Simulation summary

1. the reaction OCHCH2CO* → OCCH2CO* + H* on Ir(100): RPBE//rev-vdW-DF2 Ea from the adsorbed reactant 0.34 eV
2. the reaction Ru(cymene)(tmm)* → Ru(cyclo[C(C(CH3)2)CHCHC(CH3)CHCH])(tmm)* + H* on Ru(0001) precovered with 7.5 CO per nm², 1.59 nm² cell, cymene: p-cymene, tmm: trimethylenemethane: rev-vdW-DF2 (remark: this method missed its lab check on clean surfaces' barriers; the barrier may be far too high, as the path may not begin at the reactant's lowest pose) Ea from the adsorbed reactant 0.86 eV, change in apparent activation energy relative to the clean surface, both measured from the gas phase 0.62 eV
3. reaction MoCp(CO)(NO)* → MoCp(CO)* + NO* on Mo(321): r²SCAN+rVV10//rev-vdW-DF2 (remark: the same calculation in rev-vdW-DF2 missed its lab check) Ea from the adsorbed reactant 0.46 eV
4. reaction Rh(hfac)(CO)2* → Rh(CO)2* + hfac* on Rh(111) precovered with 23.5 B per nm², 1.57 nm² cell, hfac: hexafluoroacetylacetonate: optB88-vdW//rev-vdW-DF2 (remark: the same calculation in rev-vdW-DF2 missed its lab check on clean surfaces' barriers; the surface itself rearranges; the layer has a lower arrangement that the search missed; the saddle has no imaginary mode on a rigid slab; the search may have missed a lower arrangement of the layer; DFT didn't follow the whole path; an earlier saddle may be higher) Ea from the adsorbed reactant 0.44 eV
5. reaction Cu(hfac)(vtms)* → Cu(CF3C(O)CC(CF3)O)(vtms)* + H* on Al-terminated θ-CuAl2(001) precovered with 1.6 CH3CH(CH2)CH3 per nm², 1.83 nm² cell, hfac: hexafluoroacetylacetonate, vtms: vinyltrimethylsilane, SiC5H12: rev-vdW-DF2 (remark: this method missed its lab check on clean surfaces' barriers; the layer has a lower arrangement that the search missed) Ea from the adsorbed reactant 2.41 eV, energy of the activated complex relative to the reactant in the gas phase -1.19 eV